DFT results

Calculations on Al5P2AsSb2 in Imm2 (pressurized to 1.5 GPa) with GGA-PBEsol yield a cell volume per atom of 23.7 A^3/atom. Calculations on Zr2TiWSi4 in Pm with MACE-MPA-0 (machine-learned potential) (remark: without LO-TO splitting) yield a top zone-centre optical mode of 381 cm⁻¹. Calculations on AgAl2Te4 in P-42m with r²SCAN+D4 yield a computed band gap Eg of 0.00 eV. Calculations on SbGa4NAs4 in R3m with PET-MAD-S 1.6 (machine-learned potential) yield a lowest zone-center optical phonon frequency (negative if imaginary) of 41.48 cm⁻¹. With PBEsol+DMFT, we obtain for TiMnCoGa in F-43m (-1.6% biaxial strain in the (001) plane) a computed band gap Eg of 0.00 eV. Calculations on Zr2TiGe in Cmcm with AM05 (remark: doubtful: it includes the strain energy of another functional's geometry) yield a formation energy per atom of -0.41 eV per atom. Calculations on SnGe14Si in P3m1 with PET-OMat-S (machine-learned potential) yield a formation energy per atom of 0.03 eV per atom. With Stillinger-Weber (force field), we obtain for lonsdaleite Si (-3.6% equibiaxial strain in (11-20), other strain components zero) an E(ε) − E(0) of 40.14 meV atom⁻¹ and a mean in-plane stress σ∥ (positive = tensile) of -9.477 GPa. Calculations on CoPd2CuSn4 in P3m1 with GGA-PBEsol yield a cell volume per atom of 18.5 A^3/atom. With GGA-PBEsol, we obtain for C6H28N6S6Pb2 in P-1 (remark: doubtful) an average electron effective mass of 3.99 m₀. With r²SCAN, we obtain for ZrCr2AlC2 in P63/mmc (constrained to the TiCr2AlC2 lattice) an electronic DOS in a window of about ±0.4 eV centered on the Fermi energy of 0.742 states/eV per atom, a modulus of rigidity (Hill average) of 140.1 GPa, a VRH Young's modulus of 348.9 GPa, an elastic constant C11 of 394.9 GPa, an elastic constant C12 of 118.1 GPa and an elastic constant C13 of 168.3 GPa. With GGA-PBEsol, we obtain for MnFe8Pt3Pd4 in P4mm (on the lattice of MnFe8Co3Pd4) an elastic constant C13 of 262.1 GPa, an elastic constant C33 of 396.1 GPa, an elastic constant C44 of 184.7 GPa, a largest local magnetic moment (spin contribution) of 2.844 μ_B, a Poisson's ratio (Hill) of 0.316 and a polycrystalline longitudinal sound velocity of 5.962 km/s. Calculations on Pb2HgS2Te in Cm with GGA-PBEsol yield a direction-averaged hole mass mh (harmonic mean) of 0.339 m₀, a modulus of rigidity (Hill average) of 16.60 GPa, a VRH Young's modulus of 42.67 GPa, a Poisson's ratio (Hill) of 0.285 and a polycrystalline longitudinal sound velocity of 2.647 km/s. With r²SCAN, we obtain for Ni3Fe in I4/mmm an electronic DOS in a window of about ±0.2 eV centered on the Fermi energy of 0.856 states/eV per atom, a mean Fermi speed of 2.802 10⁵ m/s, a spin polarization near EF of -68.00 %, a modulus of rigidity (Hill average) of 97.60 GPa, a VRH Young's modulus of 253.3 GPa and an elastic constant C11 of 284.9 GPa. With SevenNet-l3i5 (machine-learned potential), we obtain for LuZrSbO6 in P312 (remark: without LO-TO splitting) a top zone-centre optical mode of 632 cm⁻¹. With PET-OMAD-S (machine-learned potential), we obtain for TaW5Mo4 in P4/mmm (under biaxial strain of +3% in the (001) plane) a cell volume per atom of 16.2 A^3/atom.